{"compound": "interstitial H near the interfaces of HfO2 over SiO2 on Si(110)", "system": "1.7 Å into the amorphous SiO2 from interface 4, the lower (110) face of Si against SiO2, bonded to 1 O at charge +1, bonded to 2 Hf at charge -1, Fermi level at the VBM of Si, against H2 molecules", "method": "HSE06", "remark": "one site in one model; not checked against measurements", "formation energy (charge +1) [eV]": 0.39}
{"compound": "atomic Ru adsorbed on Ru(0001) precovered with 9.8 CO per nm²", "system": "slab cell with a surface area of 1.02 nm²", "method": "r²SCAN+rVV10//rev-vdW-DF2", "remark": "the same calculation in rev-vdW-DF2 missed its lab check on clean surfaces", "formation energy (against Ru(s)) [eV]": 1.28, "change in adsorption energy from the clean surface (positive if weaker) [eV]": -0.09}